Computed values

With PBEsol on HSE06 geometries, we obtain for platinum incorporated on the gallium sublattice in wurtzite GaN (charge +2, spin 1/2, about Cs symmetry) a total spin population on the Ga atoms of 0.06 electrons, a total spin population on the N atoms of 0.57 electrons and a total spin population on the Pt atoms of 0.38 electrons.

With DD-PBE0 on HSE06 geometries, we obtain for the complex formed by lithium incorporated on the zinc sublattice and lithium incorporated on the zinc sublattice in InGaZnO4 (P2/m) (Ga and Zn ordered in rows, charge -1, spin 1/2, about Cs symmetry) a total spin population on the Ga atoms of -0.01 electrons, a total spin population on the In atoms of 0.00 electrons, a total spin population on the Li atoms of -0.01 electrons, a total spin population on the O atoms of 1.02 electrons and a total spin population on the Zn atoms of 0.00 electrons.

With r²SCAN on HSE06 geometries, we obtain for niobium incorporated on the gallium sublattice in zinc blende GaP (charge +1, spin 1/2, about D2d symmetry) a total spin population on the Ga atoms of 0.13 electrons, a total spin population on the Nb atoms of 0.79 electrons and a total spin population on the P atoms of 0.07 electrons.

Calculations on the complex formed by zinc incorporated on the gallium sublattice and sulfur incorporated on the oxygen sublattice in monoclinic Ga2O3 (charge 0, spin 1/2, on the Ga site with 4 O at a mean 1.84 Å and the O site with 3 Ga at a mean 1.91 Å, about Cs symmetry) with r²SCAN on HSE06 geometries (remark: this charge is never the stable one) yield a total spin population on the Ga atoms of -0.01 electrons, a total spin population on the O atoms of 0.31 electrons, a total spin population on the S atoms of 0.67 electrons and a total spin population on the Zn atoms of 0.03 electrons.